Calculations on a two-dimensional structure of WSeTe (+0.5% biaxial strain in its plane) with PET-OMat-S (machine-learned potential) yield a lowest zone-center optical phonon frequency (negative if imaginary) of 135.9 cm⁻¹.
With PET-OMat-S (machine-learned potential), we obtain for HfNbTiN3 [Imm2] a lowest zone-center optical phonon frequency (negative if imaginary) of 112.9 cm⁻¹.
With Stillinger-Weber (force field), we obtain for a two-dimensional structure of WSe2 (+1% biaxial strain in its plane) a lowest zone-center optical phonon frequency (negative if imaginary) of 173.8 cm⁻¹.
With GGA-PBEsol, we obtain for RbPbI2Br [P4/mmm, No. 123] a lowest zone-center optical phonon frequency (negative if imaginary) of -32.01 cm⁻¹.
With AM05, we obtain for NaGa4 [I4/mmm, No. 139] (+1% uniaxial strain along [001]) a lowest zone-center optical phonon frequency (negative if imaginary) of 56.12 cm⁻¹.
Calculations on TlLiI2 [P4/mmm, No. 123] with RPBE yield a lowest zone-center optical phonon frequency (negative if imaginary) of -154.6 cm⁻¹.
With rigid-ion Morse (force field), we obtain for Ba2ZrSnO6 [Fm-3m, No. 225] a lowest zone-center optical phonon frequency (negative if imaginary) of 112.0 cm⁻¹.
With EAM (force field), we obtain for Co2PtPd3Ni6 [Pmm2, No. 25] a lowest zone-center optical phonon frequency (negative if imaginary) of 75.55 cm⁻¹.
Calculations on HfTa2C3 [C2/m] with PET-OMat-S (machine-learned potential) yield a lowest zone-center optical phonon frequency (negative if imaginary) of 97.71 cm⁻¹.
Calculations on PbHfNSb [P3m1, No. 156] with PET-OMat-S (machine-learned potential) yield a lowest zone-center optical phonon frequency (negative if imaginary) of 17.67 cm⁻¹.
With PET-OMat-S (machine-learned potential), we obtain for Ti2SiN4 [Cc, No. 9] (remark: doubtful: it relaxed to a cell whose proportions differ from the given one's by over 8%) a lowest zone-center optical phonon frequency (negative if imaginary) of 90.94 cm⁻¹.
With GGA-PBEsol, we obtain for SrCuOTe [Cmcm, No. 63] a lowest zone-center optical phonon frequency (negative if imaginary) of -162.0 cm⁻¹.
With GGA-PBEsol, we obtain for TaNbP2 [Imm2, No. 44] (+1% biaxial strain in the (001) plane) a lowest zone-center optical phonon frequency (negative if imaginary) of 158.4 cm⁻¹.
With non-SCC DFTB (tight binding), we obtain for β-cristobalite SiO2 [Fd-3m, No. 227] (-1.2% uniaxial strain along [111]) a lowest zone-center optical phonon frequency (negative if imaginary) of -118.5 cm⁻¹.
With PET-OMat-S (machine-learned potential), we obtain for Hg8SeS4Te3 [Cmm2, No. 35] a lowest zone-center optical phonon frequency (negative if imaginary) of -90.18 cm⁻¹.
Calculations on a two-dimensional structure of CoCl2 with GGA-PBE yield a lowest zone-center optical phonon frequency (negative if imaginary) of 150.4 cm⁻¹.
Calculations on ScAl3C3 [P63/mmc] with DFT-LDA yield a lowest zone-center optical phonon frequency (negative if imaginary) of 55.13 cm⁻¹.
With DFT-LDA, we obtain for GaAl4P5 [Imm2] a lowest zone-center optical phonon frequency (negative if imaginary) of 90.29 cm⁻¹, an average ε_∞ of 8.753 and an isotropically averaged refractive index n(λ → ∞) of 2.958.
Calculations on γ′-TiCo3 with PET-OMat-S (machine-learned potential) yield a lowest zone-center optical phonon frequency (negative if imaginary) of 190.5 cm⁻¹.
With PET-OMat-S (machine-learned potential), we obtain for HfTaSiGe [Pmn21, No. 31] a lowest zone-center optical phonon frequency (negative if imaginary) of 71.44 cm⁻¹.
With GGA-PBEsol, we obtain for TiHfCN [P4/mmm] (+1% biaxial strain in the (001) plane) a lowest zone-center optical phonon frequency (negative if imaginary) of 222.3 cm⁻¹.
With SevenNet-l3i5 (machine-learned potential), we obtain for TiYAl2O6 [R32, No. 155] a lowest zone-center optical phonon frequency (negative if imaginary) of -251.5 cm⁻¹.
Calculations on InGaN2 [P3m1, No. 156] (at 4 GPa) with GGA-PBE yield a lowest zone-center optical phonon frequency (negative if imaginary) of 103.5 cm⁻¹.
Calculations on hcp Zn (+2.25% biaxial strain in the (11-20) plane, other dimensions held) with GGA-PBEsol yield a lowest zone-center optical phonon frequency (negative if imaginary) of 65.47 cm⁻¹.
Calculations on KTi2CP [P4mm, No. 99] with MACE-MPA-0 (machine-learned potential) yield a lowest zone-center optical phonon frequency (negative if imaginary) of 93.15 cm⁻¹.
Calculations on ZnSnN2 [P3m1] with SevenNet-l3i5 (machine-learned potential) yield a lowest zone-center optical phonon frequency (negative if imaginary) of 90.87 cm⁻¹.
With rigid-ion Morse (force field), we obtain for GeTi2O6 [C222, No. 21] a lowest zone-center optical phonon frequency (negative if imaginary) of 13.39 cm⁻¹.
With MACE-MPA-0 (machine-learned potential), we obtain for Hf3Co3GeSi2 [P-6, No. 174] a lowest zone-center optical phonon frequency (negative if imaginary) of 89.20 cm⁻¹.
Calculations on AlSb [Pa-3, No. 205] with AM05 yield a lowest zone-center optical phonon frequency (negative if imaginary) of 52.99 cm⁻¹.
With GGA-PBE, we obtain for Al2NP [P-4m2, No. 115] a lowest zone-center optical phonon frequency (negative if imaginary) of 211.3 cm⁻¹.
Calculations on ZrCrNbN3 [Imm2, No. 44] with MACE-MPA-0 (machine-learned potential) yield a lowest zone-center optical phonon frequency (negative if imaginary) of 55.95 cm⁻¹.
Calculations on SrCaV2O6 [P4/mmm] with SevenNet-0 (machine-learned potential) yield a lowest zone-center optical phonon frequency (negative if imaginary) of 51.57 cm⁻¹.